DFT results

- TaW<sub>2</sub>MoN<sub>4</sub>(11-20) surface [No. 187], 7.1 Å film: HSE06 (remark: doubtful: it includes the strain energy of another functional's geometry) surface energy 2.8 J/m²